Computed values

Within r2SCAN+U ΔSCF, scaled to measurement, Ca(N3)2 (space group Fddd) is found to have an estimated position of the lowest-energy 4f–5d absorption of divalent europium of 2.44 eV. Within r2SCAN+U ΔSCF, scaled to measurement, BaCsF₃ (space group Pnma) is found to have an estimated position of the lowest-energy 4f–5d absorption of divalent europium of 3.06 eV. Within r2SCAN+U ΔSCF, scaled to measurement, K₂SiF₆ (potassium silicofluoride) (space group P3̄m1) is found to have an estimated position of the lowest-energy 4f–5d absorption of divalent europium of 3.93 eV. Within r2SCAN+U ΔSCF, scaled to measurement, P₄Rb₆S₁₆Sr₃ (space group I4̄c2) is found to have an estimated position of the lowest-energy 4f–5d absorption of divalent europium of 2.62 eV.